First-principles data

* H-terminated Ge(100)-(2×1) (one H per dimer atom), surface Ge atom (bonded to 3 Ge, and to Cl of the adsorbate; 0.1 Å below the adsorbate-free surface's top heavy atom) beside the adsorbed product of the step Ge-H* + BCl3 → Ge-Cl* + BHCl2, coverage 0.78 per nm²: r²SCAN+rVV10 (remark: the product may have lower forms) shortest bond length Ge-Ge 2.45 Å, longest bond length Ge-Ge 2.51 Å, bond length Ge-Cl (to the adsorbate) 2.19 Å